With WC, we obtain for the (100) surface of Cd2Zn3S3Se2 (Imm2) (4.0 Å film) a CBM depth below vacuum of 3.24 eV.